Calculated properties

Compound & Symmetry & Case & Theory & Remark & Closest tin–oxygen distance, charge state +4 [Å] & tin displacement from the lattice site in the +4 charge state [Å] & Closest tin–oxygen distance, charge state +3 [Å] & tin displacement from the lattice site in the +3 charge state [Å] & Closest tin–oxygen distance, charge state 0 [Å] & tin displacement from the lattice site in the 0 charge state [Å] \\
\hline
ZrSiO4 & I41/amd & Sn on Si's site & HSE06 hybrid DFT & this charge state isn't settled & 1.90 & 1.76 & 1.88 & 1.46 & 1.87 & 0.00 \\